Simulation summary

triclinic ordered Si0.75Ge0.25O2 (space group P1, no. 1) by r²SCAN+D3(BJ)-ATM (remark: doubtful: it includes the strain energy of another functional's geometry) → energy relative to the composition-weighted average of GeO2 and SiO2 in their C2 forms 5.398 meV/atom